formula; space group; functional; lowest optical phonon at the zone centre (negative if imaginary) [cm⁻¹]
Cu2NiIn; P4/mmm; HSE06; 117.3
CN5Nb6; Amm2, #38; PET-MAD-S 1.6 (machine-learned potential); 196.4